According to CCSD(T)//ωB97X-D3(BJ), the gas-phase DEA pathway from Ca(OH)2 to the fragment anion OH⁻ and its neutral counterpart Ca(OH) (remark: not checked against measurements) has a 0 K thermochemical threshold energy of 2.99 eV.